Simulation summary

[r2SCAN] rhombohedral YFeGe2(11-20) surface (R-3m, #166), 4.0 Å film (remark: not the ground state): γ_surf = 1.14 J/m2
[WC] orthorhombic Ca2GeP2 (Cmc2_1, #36) (remark: doubtful: it includes the strain energy of another functional's geometry): E_f = -0.88 eV per atom
[PBEsol+D3(BJ)] monoclinic Sn2SeSO10 (C2, #5) (remark: doubtful: it includes the strain energy of another functional's geometry): E_f = -1.28 eV per atom
[rVV10] alpha-tin monoxide (P4/nmm, #129), Mn dopant on a Sn site, 1 in 16: DOS within ~0.4 eV of EF = 0.051 states/eV per atom, spin polarization near the Fermi level = 48.43 %, total spin moment per cell = 4.996 μB, largest single-site spin moment (m_max) = 4.029 μB
[r2SCAN] YRu2Zn2C (P4/mmm): DOS within ~0.4 eV of EF = 0.446 states/eV per atom
[r2SCAN] TaSiC2 (Cm): DOS within ~0.2 eV of EF = 0.309 states/eV per atom
[OFR2] hexagonal Co7Ge2Si2 (P-6m2, #187), neutral interstitial Ge, 33-atom cell (remark: doubtful): total spin moment per cell = 11.3 μB
[r2SCAN] orthorhombic HgZn4S4Se (Imm2, #44): harmonic average of the effective mass of holes over crystal directions = 0.372 m0
[HSE06] TiAu, (100) film, about 14 Å thick, with Cu for the outermost Au: magnetic moment = 0.72 μB/atom
[PBEsol] rhombohedral BaNi2Si (R-3m, #166) (remark: without LO-TO splitting): highest-frequency Γ mode without LO–TO splitting = 366 cm^-1
[HSE12s] rhombohedral Hf3ZrN3 (R3m, #160) (remark: doubtful: the average over energy may be far from the value at the Fermi level itself, and can even change the other way): DOS within ~0.2 eV of EF = 0.467 states/eV per atom
[HSE06] triclinic YNiZn11 (P-1, #2), neutral Ni on the Zn site (next to 10 Zn), 26-atom cell, from the pure elements (remark: doubtful: it includes the strain energy of another functional's geometry): formation enthalpy = -0.52 eV
[r2SCAN] tetragonal Fe2PtAu(110) surface (P4/mmm, #123), 7.6 Å film (remark: doubtful: it includes the strain energy of another functional's geometry): γ_surf = 1.78 J/m2
[MS-B86bl] MAX-phase V2GaC: DOS within ~0.4 eV of EF = 0.573 states/eV per atom
[LDA] chalcopyrite copper aluminum disulfide, Mo dopant on a Cu site, 1 in 8 (remark: doubtful): computed widest DOS gap near the Fermi level EF = 0.380 eV [experiment: undoped CuAlS2 (chalcopyrite, I-42d): band gap 3.49 eV (300 K, direct, electroreflectance)]
[HSE06] CsTlCu2Cl4 (I222), (100) surface, 7.4 Å film: computed band-gap energy = 4.59 eV